Calculated properties

Task: estimate the DFT (PBE) result for orthorhombic Ta2AuPd (Pmmm).
Answer: electronic density of states near the Fermi level (within about 0.2 eV) 0.616 states/eV per atom and average Fermi velocity 5.505 10⁵ m/s

Q: What does GFN1-xTB (tight binding) give for hexagonal HfV4C3 (P63/mmc) (at 5 GPa) (remark: doubtful: it relaxed to a cell whose proportions differ from the given one's by over 8%)?
A: The average volume per atom is 10.5 Å³ per atom.